{"compound": "monoclinic ZnInLaTe2Se", "space_group": "Pm, no. 6", "method": "r2SCAN meta-GGA", "formation energy per atom [eV per atom]": -1.1}
{"compound": "tetragonal Sn6Pd4La(001) surface", "space_group": "I-42m, no. 121", "system": "thickness t = 10.0 Å", "method": "MACE-MPA-0 (machine-learned potential)", "surface energy γ [J/m²]": 0.6}